Ta4VW (P4mm) was studied in PET-OMat-S (machine-learned potential), where its energy difference ΔE with respect to the Pmmm ordered configuration equals 0.411 meV atom⁻¹. Mn4TaTi3 (Fmmm, #69) was studied in vdW-DF3-opt1 (remark: doubtful: it includes the strain energy of another functional's geometry), where its energy difference ΔE with respect to the Pmmm ordered configuration equals -4.600 meV atom⁻¹. Within r²SCAN-L, SnCd2PbSe4 (Pmm2, #25) (remark: doubtful: it includes the strain energy of another functional's geometry) is found to have an energy difference ΔE with respect to the Pmmm ordered configuration of -25.16 meV atom⁻¹.